Calculated properties

Np(BH4)3 (Fm-3c) / r2SCAN / electron effective mass mn* (density of states): 21 m_e / conduction band effective density of states Nc at 300 K: 2.4e+21 per cm³ / energy of the next same-spin conduction band above the lowest conduction band: 0.00 eV / absolute energy difference between the majority- and minority-spin conduction band edges: 0.71 eV / DOS effective mass m*_DOS (holes): 28 m_e / VB effective density of states at 300 K: 3.7e+21 per cm³
Rb2BaThO4 (P2/m) / HSE06 / theoretical minimum direct band gap: 4.08 eV / theoretical band gap including spin-orbit coupling: 3.95 eV / theoretical direct band gap with SOC: 3.95 eV
Li4PdHgSn2 (P-4m2) / r2SCAN / NN Li–Sn separation: 2.74 angstrom / NN Pd–Sn separation: 2.74 angstrom / Li–Li nearest-neighbor distance: 2.77 angstrom / NN Li–Hg separation: 2.89 angstrom
K2CoTiS4 (Fddd) / r2SCAN+rVV10 / formation energy from the elements: -1.31 eV atom⁻¹
L12 LuPt3 (Pm-3m) / r2SCAN / plasma energy: 4.93 eV / rms Fermi velocity ⟨v_F²⟩^(1/2): 4.46 ×10⁵ m/s / resistivity–mean free path product (ρλ): 10.4 ×10⁻¹⁶ Ω m²
Ba2RhPtN (P4/mmm) / r2SCAN+rVV10 / electric field gradient (EFG) Vzz at barium nuclei: -16.9 ×10²¹ V/m² / ηQ(Ba): 0.54 / magnitude of e²qQ/h at the Ba site: 96.2 MHz / Ba NQR frequency ν_NQR (highest line): 50.4 MHz / electric field gradient (EFG) Vzz at rhodium nuclei: -19.5 ×10²¹ V/m² / ηQ(Rh): 0.00
Y12Ge5S28 (P1) / r2SCAN / 4d-projected electron count per Y site in the occupied bands: 1.7 / 4s-projected electron count per Ge site in the occupied bands: 1.2 / centre of gravity of the occupied Ge 4s states with respect to the top of the valence band: -9.93 eV / 4p-projected electron count per Ge site in the occupied bands: 2.2 / 3p-projected electron count per S site in the occupied bands: 4.7 / centre of gravity of the occupied S 3p states with respect to the top of the valence band: -2.24 eV
PtZn5 (P-62m) / r2SCAN / 5d-projected electron count per Pt site in the occupied bands: 9.4 / occupied Pt 5d band centre relative to EF: -3.62 eV / 3d-projected electron count per Zn site in the occupied bands: 10 / occupied Zn 3d band centre relative to EF: -7.78 eV
Gd3ReO8 (P21/c) / r2SCAN / me*: 2.90 m_e
Sc5Co4Al (P4/mmm) / r2SCAN / NN Sc–Co separation: 2.67 angstrom / NN Sc–Al separation: 2.95 angstrom
TiTa6Ru2 (C2/m) / r2SCAN (remark: metallic, and in good metals electrons carry most of the heat) / B/G: 2.46 / speed of longitudinal sound waves: 4.80 km/s / vt: 2.47 km/s / vm: 2.76 km/s / θD: 321 K / minimum phonon thermal conductivity: 0.83 W/m-K
Sc2Fe3Pt (P63/mmc) / r2SCAN / electric field gradient (EFG) Vzz at scandium nuclei: -0.45 ×10²¹ V/m² / ηQ(Sc): 0.00 / magnitude of e²qQ/h at the Sc site: 2.42 MHz / Sc NQR frequency ν_NQR (highest line): 0.518 MHz / electric field gradient (EFG) Vzz at iron nuclei: -5.06 ×10²¹ V/m² / ηQ(Fe): 0.29